Simulation summary

L12 Mn3Ir in Pm-3m | r2SCAN | E_coh: 4.56 eV/atom
3R-CuLaO2 | r2SCAN+rVV10 | E_coh: 6.02 eV/atom
Br2Ti in #164, on the r2SCAN+U+rVV10 structure | RPA | E_coh: 3.59 eV/atom
Cu3PS4 in Pmn21 | r2SCAN | E_coh: 3.72 eV/atom
1T-PtS2 | r2SCAN | E_coh: 4.29 eV/atom; vs experimental value: cohesive energy = 4.25 eV per atom (heats of formation)
foordite Nb2O6Sn | r2SCAN+rVV10 | E_coh: 6.43 eV/atom
BaLa2O5Zn in #140 | r2SCAN+rVV10 | E_coh: 6.09 eV/atom
EuSe2 in #140 | r2SCAN+rVV10 | E_coh: 4.19 eV/atom
LuMnO3 in P63cm | r2SCAN+rVV10 | E_coh: 6.40 eV/atom
N2O6Sr in #205 | r2SCAN | E_coh: 4.33 eV/atom
CaB3O3(OH)5·4H2O in #14 | r2SCAN | E_coh: 4.57 eV/atom
Cs2Ge3Se8Zn in #19 | r2SCAN+rVV10 | E_coh: 3.41 eV/atom